Ta2O5 (space group I4/mmm, tetragonal) by r2SCAN -> calculated band gap 2.1 eV [experiment: Ta2O5 (phase not stated): band gap = 4.0 eV (approximate)]